DFT results

Task: estimate the r²SCAN result for a neutral H interstitial defect in ordered WSe0.5Te1.5 (space group Pm, monoclinic) (pure-element reservoirs, 24-atom supercell) (remark: doubtful: it includes the strain energy of another functional's geometry).
Answer: formation enthalpy 0.79 eV

Q: What does PET-MAD-S 1.6 (machine-learned potential) give for a neutral Sn monovacancy (site 2 of 2) in ordered Sn0.25Ge0.75 (space group P3m1, trigonal) (Sn-rich environment, 32 atoms per supercell)?
A: The formation enthalpy is 0.28 eV.